Computed values

Formula  Space group  System  observed  Method  Remark  Result
tetragonal Ti₆C₂O(001) slab  P4₂/mnm  13.7 Å thick film  -  HSEsol  -  work function Φ 3.24 eV
IrP2  P21/c  (010) surface, 14.5 Å film  -  HLE17  -  work function Φ 6.06 eV
monoclinic Mo₆WNb₂  C2/m  -  -  HSEsol  -  density of electronic states g(E) within roughly 0.2 eV on either side of the Fermi level 0.408 states/eV per atom
orthorhombic AgPd₄La₂Sb₃  C222  point defect Bi_Sb (5-fold site), site fraction 1/9  -  optB88-vdW  -  density of electronic states g(E) within roughly 0.4 eV on either side of the Fermi level 0.439 states/eV per atom
monoclinic In₆N₂P₃Sb  Pm  point defect Se_P (site 3 of 3), site fraction 1/6  -  LDA  -  density of electronic states g(E) within roughly 0.4 eV on either side of the Fermi level 0.157 states/eV per atom
tetragonal Zr₅Te₄  I4/m  point defect Mn_Zr (12-fold site), site fraction 1/15  -  optPBE-vdW  doubtful: it includes the strain energy of another functional's geometry  substitution energy E_sub 1.34 eV
tetragonal GeS₂  P4₂/nmc  -  GeS2 (phase not stated): band gap = 3.4 eV  HISS  -  calculated widest band gap in the vicinity of the Fermi level 2.519 eV; calculated HOMO-LUMO gap 2.519 eV
orthorhombic CoRu₅MoW  Amm2  point defect Pd_Co, site fraction 1/4  -  BLYP  doubtful: it includes the strain energy of another functional's geometry  substitution energy E_sub 0.03 eV
cubic GaCuLaMg  F-43m  point defect La_Mg⁰, 32-atom simulation cell, with respect to the elemental phases  -  PET-OMAD-S (machine-learned potential)  -  formation energy E_f -0.44 eV
tetragonal AlCu₂Co₂(101) slab  I4/mmm  8.2 Å thick film  -  PBEsol  -  nearest-neighbor distance averaged over all atoms 2.365 Å; separation of the film's two opposite outermost atomic planes 7.010 Å; minimum interatomic distance 2.221 Å
tetragonal In₂FeS₄(101) slab  I-42m  9.9 Å thick film  -  LDA  -  magnetic moment 0.57 Bohr magnetons per atom
cubic VCsCl₆  F-43m  point defect Ge_V, site fraction 1/4  -  optPBE-vdW  doubtful  cell spin magnetic moment 0.499 μB; largest atomic spin magnetic moment 0.049 μB